With r²SCANh, we obtain for monoclinic TaTiNdO6 (C2, monoclinic) (remark: 4f moments left out) a net magnetic moment of 0.00 μB/atom.
With a fit to the RPA's screening (on r²SCAN's bands), we obtain for 2H-MoSe2 an inverse range of the screening of 1.34 Å⁻¹.
Calculations on rhombohedral Pd7Mg5Li17Ge7Te4 (R3m, rhombohedral) with r²SCAN+rVV10 yield a density of 4.99 g/cm³, an energy above competing phases of 22 meV/atom, a cohesive energy of 3.36 eV/atom and a states at Fermi level of 0.21 per eV per atom.
With HSE06, we obtain for rhombohedral Co2Ge3Te3 (R-3, rhombohedral) a calculated least direct gap of 0.85 eV.